Calculated properties

Crystal  Symmetry  System  Functional  Remark  Formation energy relative to that of interstitial C next to a vacancy of Al, vacancy on the 1a Al site [eV]
Cu2Al3  P-3m1  C at a vacancy of Cu near Cu on Al's site, replacing one 1a Al atom  r2SCAN meta-GGA  not checked against measurements; may depend on the cell's size  -1.76